Simulation summary

1. MgBeS2 [I-42d]: Boltzmann equation in r2SCAN off-diagonal fraction κ_OD/κ_L at 300 K (BTE, r2SCAN) 1.02 %, ratio of maximum to minimum directional lattice thermal conductivity at 300 K from the Boltzmann transport equation with the r2SCAN functional 1.19, smallest eigenvalue of the κ_L tensor at 300 K (r2SCAN-BTE) 21.43 W/m-K, mean relative spectral width of the phonon modes at 300 K from Boltzmann transport theory at the r²SCAN level 0.59 %, r²SCAN-calculated mean κ_ph at 300 K 24.2 W/m-K
2. Y2Co17 [R-3m]: r2SCAN meta-GGA atomic volume 13 Å3/atom
3. Ti3Pd4Zn4 [Immm]: r2SCAN meta-GGA maximum on-site magnetic moment 0.43 Bohr magnetons, J_s 0.00 T, magnitude of the spin polarization at the Fermi level 0.00 %, energy of the lowest non-ferromagnetic order relative to the ferromagnetic state -7 meV per magnetic atom
4. HfTa2 [P6_3/mmc]: r2SCAN meta-GGA bulk elastic modulus 163 GPa